Calculated properties

r2SCAN predicts that CaPtCuAl5 [Imm2] has a DOS(E_F) (with SOC) of 0.25 per eV per atom and a binding energy per atom relative to free atoms (SOC included) of 4.23 eV atom⁻¹. r2SCAN gives LiLu2IrO6 [No. 14] a mean Bader effective charge Q_B of Li of 0.90 e, a mean Bader effective charge Q_B of Lu of 2.22 e, a mean Bader effective charge Q_B of Ir of 1.95 e and a mean Bader effective charge Q_B of O of -1.22 e. r2SCAN+rVV10 shifted to the HSE06 gap predicts that C6H4Cl2MnN2 [P21/c] has an E_onset (direct absorption, α = 1/μm) of 3.92 eV, a theoretical blueshift of the absorption onset from the bandgap of 0.50 eV, an E_onset (direct absorption, α = 10/μm) of 5.65 eV, an α_dir(589 nm) of 0.00 per μm and an ideal solar conversion efficiency of a 0.5 micron thick PV cell without phonon-assisted absorption of 0.7 %. r2SCAN gives Y8Pd2Au [No. 12] an asymptotic Curie temperature of 75 K. r2SCAN predicts that SrBiO3 [No. 14] has a number of electrons in occupied 6s states per Bi atom of 1.4, a Bi 6s-band center vs. VBM (occupied states) of -8.96 eV, a number of electrons in occupied 6p states per Bi atom of 1.2, a Bi 6p-band center vs. VBM (occupied states) of -4.52 eV, a number of electrons in occupied 2p states per O atom of 5.1 and an O 2p-band center vs. VBM (occupied states) of -2.71 eV. r2SCAN+rVV10 gives RbBaNpS4 [No. 107] a theoretical band gap of 0.8 eV. r2SCAN+rVV10 gives La4RuTe3 [No. 13] a product of resistivity and electron mean free path along the least favourable axis of 235 ×10⁻¹⁶ Ω m². r2SCAN+rVV10 predicts that PbCl3 [Pmmn] has an ε_1 at 633 nm of 0.79 and an imaginary part of the dielectric function at 633 nm of 0.37. r2SCAN+rVV10 predicts that Sr3LaY3Te8 [R-3m] has an interband imaginary permittivity ε″ at 0.5 eV of 4.2, an interband imaginary permittivity ε″ at 0.75 eV of 0.67, an interband imaginary permittivity ε″ at 1 eV of 0.33, an interband imaginary permittivity ε″ at 1.25 eV of 0.61, an interband imaginary permittivity ε″ at 1.5 eV of 0.48 and an interband imaginary permittivity ε″ at 2 eV of 0.90. HSE06 predicts that Rb2PbHg2Se4 [No. 12] has a theoretical minimum direct band gap of 2.07 eV, a theoretical E_gap with SO coupling of 1.49 eV and a theoretical minimum direct band gap with spin-orbit coupling of 1.96 eV. r2SCAN predicts that Sc3Au4Si2 [No. 12] has a d_NN(Au–Si) of 2.43 angstrom, a d_NN(Sc–Au) of 2.86 angstrom and a d_NN(Sc–Si) of 2.88 angstrom. r2SCAN+rVV10 predicts that C3H2KN5O5 [No. 14] has a hole effective mass at 11° from [101] of 8.9 m_0, a hole effective mass along b of 34 m_0 and a hole effective mass at 7° from [10−1] of 36 m_0. r2SCAN gives Ba3Zn2In2 [No. 12] a C44 of 21.5 GPa, a C55 of 16.4 GPa, a C66 of 8.3 GPa, a C15 of 1.2 GPa, a C25 of -0.7 GPa and a C35 of 0.4 GPa. r2SCAN predicts that ScHfAl4 [No. 216] has a C11 of 253 GPa, a C12 of 41.3 GPa and a C44 of 91.1 GPa. r2SCAN+rVV10 gives BaSrMgSe3 [No. 62] a hole effective mass along c of 0.63 m_0, an a-axis hole mass m_h,a of 1.4 m_0 and a hole effective mass along b of 2.2 m_0. r2SCAN gives Ca2Tc3O8 [No. 12] a theoretical minimum direct band gap of 1.80 eV.